Compound & Symmetry & measured & Functional & Remark & Result \\
\hline
hexagonal MoN & P63/mmc, #194 & MoN (phase not stated): formation enthalpy -17 kcal/mol & DFT-r2SCAN & - & formation energy from the elements -0.50 eV atom⁻¹ \\
R-3m NaScO2(0001) on P63mc Al4SiC4(10-10) & - & - & r²SCAN+rVV10 & - & interfacial work of separation 0.887 J m⁻²; minimum interfacial distance 1.81 Å; interface dipole Δ -3.24 eV \\
P4/mbm V3B2(100) on P-4m2 Ga2AsP(100) [zincblende (110)] & - & - & r²SCAN+rVV10 with HSE06 band edges & this method failed a lab check: a barrier's change between two metals on one substrate & φBn 0.917 eV; φBp 0.843 eV \\
Immm Nb3B4(001) on R-3 MgPSe3(0001) & - & - & r²SCAN+rVV10 with HSE06 band edges & this method failed a lab check: a barrier's change between two metals on one substrate & φBn 1.08 eV; φBp 1.92 eV \\
Ba4P2O & Cmce & - & DFT-HSE06 & - & calculated band gap 1.59 eV \\
R-3m KLaO2(10-14) on Fd-3m Si(110), fit 2 & - & - & r²SCAN+rVV10 with HSE06 band edges & - & valence band offset (film relative to the substrate) -1.68 eV; conduction band offset (film relative to the substrate) 2.33 eV \\
GaN–a-AlGaO3 interface & - & - & r²SCAN with hybrid band edges & a learned potential made the glass; this method failed a lab check: barrier for electrons & conduction band offset (insulator relative to the semiconductor) 1.22 eV \\
cubic YB6(111) on top of rhombohedral Al4C3(0001) & - & - & r²SCAN+rVV10 with HSE06 band edges & this method failed a lab check: a barrier's change between two metals on one substrate & φBn 0.675 eV; φBp 1.47 eV \\
interface of In0.5Ga0.5P with In0.25Al0.75As0.25P0.75, pseudomorphic on In0.25Al0.75As0.25P0.75(001) & - & - & HSE06+SOC & - & conduction band offset (second layer relative to the first layer) -0.173 eV; valence band offset (first layer relative to the second layer) 0.263 eV; calculated band gap of the first layer 1.96 eV; calculated band gap of the second layer 2.05 eV \\
P63/mmc LiNbO2(0001) on P-3m1 SnS2(0001) & - & - & r²SCAN+rVV10 with HSE06 band edges & - & valence band offset (film relative to the substrate) 2.23 eV; conduction band offset (film relative to the substrate) 2.31 eV \\
film of cubic TiN(100) on trigonal Hf2N2S(0001) & - & - & r²SCAN+rVV10 & this method failed a lab check: work of separation & interfacial work of separation 1.75 J m⁻² \\
film of tetragonal FeNi(101) on cubic Mg2Ge(111) & - & - & r²SCAN+rVV10 & this method failed a lab check: work of separation & interfacial work of separation 1.92 J m⁻² \\
P-4m2 AlInP2(100) [zincblende (110)] on I4/mmm Cs2HgO2(101), fit 4 & - & - & r²SCAN+rVV10 & - & interfacial work of separation 0.356 J m⁻²; minimum interfacial distance 2.08 Å; interface dipole Δ 1.93 eV \\
film of hexagonal LaSeF(10-10) on tetragonal SnO(001) & - & - & r²SCAN+rVV10 & - & interfacial work of separation 0.276 J m⁻²; minimum interfacial distance 3.08 Å; interface dipole Δ 0.0916 eV \\
interface of Zn0.875Cd0.125Te with Al0.8125Ga0.1875P0.25Sb0.75, pseudomorphic on Al0.125Ga0.875Sb(110) & - & - & HSE06+SOC & - & valence band offset (first layer relative to the second layer) -0.366 eV; calculated band gap of the first layer 1.84 eV; calculated band gap of the second layer 1.27 eV \\
K0.5Na0.5TaO3/K0.5Na0.5SbO3 on LaGa0.25Sc0.75O3(001) & - & - & a dielectric-dependent hybrid+SOC & - & valence band offset (first layer relative to the second layer) 0.245 eV; calculated band gap of the first layer 3.80 eV; calculated band gap of the second layer 1.76 eV \\